Simulation summary

NaMg₁₅Zn₁₆HTe₃₁ (Cm) by HSEsol => volume 30.4 Å³ per atom
Be₂ZnP₆ (P1̄) by r2SCAN meta-GGA => volume 17.1 Å³ per atom
Cs6W2O9 (I4/m) by r2SCAN meta-GGA => volume 24.9 Å³ per atom
Er₆IrI₁₀ (P1̄) by r2SCAN+rVV10 => volume 36.1 Å³ per atom
SnSiO₄ (I4₁/amd) by r2SCAN+rVV10 => volume 10.5 Å³ per atom
Ti7B12Sb2 (P-6m2) by r2SCAN meta-GGA => volume 10.8 Å³ per atom
Pd₄Ag₃Hg (Cmcm) by r2SCAN meta-GGA => volume 16.4 Å³ per atom
Sc₂V₂O₇ (Fd3̄m) by HSE06 hybrid DFT => volume 10.3 Å³ per atom